formula  system  method  remark  mean Cl-Si ICOHP (added Cl bonded to 1 Si) [eV]  mean Cl-Si bond order ICOBI (added Cl bonded to 1 Si)
Si(111), with one H on each top Si atom, after replacing 0.9 H per nm² by Cl  1.15 nm² cell  r2SCAN+rVV10  from a provisional projection  -6.74  0.86